Computed values

Task: estimate the r2SCAN+rVV10 result for wurtzite AlN with Zn on 16.7% of the cation sites and Ti on 16.7% of the cation sites ((0001) film at -3% biaxial strain, one quasi-random Al32Zn8Ti8N48 cell).
Answer: mean Z* of Al normal to the c axis 2.67 e, mean Born effective charge of aluminum parallel to the c axis 2.78 e, mean Z* of Zn normal to the c axis 1.75 e, mean Born effective charge of zinc parallel to the c axis 1.97 e, mean Z* of Ti normal to the c axis 3.58 e and mean Born effective charge of titanium parallel to the c axis 3.73 e

Q: What does r2SCAN+rVV10 give for polar orthorhombic (space group No. 29) Hf0.5Zr0.5O2 co-substituted with Al (3.12% of cation sites) and Sc (3.12% of cation sites) plus compensating O-site vacancies (1.56% of O sites) (zero stress, one Hf15Zr15AlScO63 special quasirandom structure (SQS))?
A: The mean Z* of Al is 3.10 e, the mean Z* of Hf is 5.21 e, the mean Z* of Zr is 5.29 e, the mean Z* of Sc is 4.02 e and the mean Z* of O is -2.61 e.

Q: What does r2SCAN+rVV10 give for Al/W co-doped tetragonal ZrO2 (P42/nmc) with 6.25% Al and 3.12% W on the cation sites (zero stress, one Zr29Al2WO64 special quasirandom structure (SQS)) (remark: the tetragonal cell is distorted, and is tetragonal only on average)?
A: The mean Z* of Al is 3.25 e, the mean Z* of Zr is 5.38 e, the mean Z* of W is 6.92 e and the mean Z* of O is -2.65 e.

Q: What does r2SCAN+rVV10 give for AlN (wurtzite), La content 8.33% of cation sites ((0001) epitaxial film, -2% biaxial strain, alloy modeled by one Al44La4N48 SQS)?
A: The mean Z* of Al normal to the c axis is 2.57 e, the mean Born effective charge of aluminum parallel to the c axis is 2.71 e, the mean Z* of La normal to the c axis is 3.84 e, the mean Born effective charge of lanthanum parallel to the c axis is 3.93 e, the mean Z* of N normal to the c axis is -2.67 e and the mean Born effective charge of nitrogen parallel to the c axis is -2.81 e.